DFT results

Crystal & Symmetry & Theory & Calculated VBM–CBM gap [eV] \\
\hline
ordered CdSb0.5As1.5 & #5 & HSE06 & 0.76 \\